HSE06 predicts that the Ni2MnSc3(110) surface in P4/mmm (slab thickness = 6.6 Å) has a density of states within about 0.2 eV of the Fermi level of 0.419 states/eV per atom, a spin polarisation near the Fermi level of 7.47 % and a largest spin moment on one atom of 4.345 μB.
HSE06 predicts that the RhNb(110) surface in Pmma (slab thickness = 3.7 Å) has a density of states within about 0.2 eV of the Fermi level of 0.496 states/eV per atom.